Computed values

CCSD(T) with measured sublimation enthalpies run on reaction Mo(N(CH3)2)4(g) + 7/4 CH3OH(g) → Mo(s) + HN(CH3)2(g) + 7/4 CO(g) + 3/2 N2(g) + 6 CH4(g) finished: ΔH_298K for the reaction = -4.56 eV
CCSD(T) with measured sublimation enthalpies run on the reaction Ru(Me-amd)2(CO)2(g) + 10 N2O(g) → Ru(s) + 6 CO2(g) + 4 HCN(g) + 7 H2(g) + 10 N2(g), Me-amd: N,N'-dimethylacetamidinate finished: ΔH_298K for the reaction = -25.08 eV